Simulation summary

Compound  Space group  Functional  Result
(112̄2)-oriented CsTi₂TaS₆ surface  P6̄c2  r²SCAN  work function 4.25 eV
Cs20As4PoS15F8  Cm  HSEsol  ΔEf -1.52 eV/atom